{"compound": "orthorhombic Sr₄SiGeO₈", "space_group": "F222, no. 22", "system": "strained +2.25% in shear between [100] and [001]", "method": "r2SCAN+SOC", "energy relative to the unstrained cell [meV/atom]": 0.660, "shear stress [GPa]": 0.606}
{"compound": "InGa5P3Sb3", "space_group": "P3m1", "system": "-2% biaxial strain in the (11-20) plane", "method": "r2SCAN+D3(BJ)", "energy relative to the unstrained cell [meV/atom]": 9.001, "mean in-plane stress, positive in tension [GPa]": -2.814}